First-principles data

| crystal | symmetry | case | method | remark | ²⁹Si isotropic hyperfine coupling constant [MHz] | b(²⁹Si) (A∥ = a + 2b) [MHz] |
|---|---|---|---|---|---|---|
| Si | - | substitutional Zn (Zn_Si), charge 0, spin 1, about C3v symmetry, nucleus: Si with 1 Zn at 2.34 Å and 3 Si at 2.34 Å, 2.34 Å from the atom with the most spin | HSE06 | the ground state is unsure; sensitive to the k-mesh; rough, as it's sensitive to the k-mesh; the isotropic part lacks core polarization | 11.1 | 0.71 |
| 4H-SiC | P63mc | N interstitial defect (N_i), 4H polytype, charge 0, spin 1/2, about Cs symmetry, nucleus: Si with 4 C at 1.87 to 1.89 Å, 3.09 Å from the atom with the most spin | r²SCAN on HSE06 geometries | the isotropic part lacks core polarization | -8.54 | -0.72 |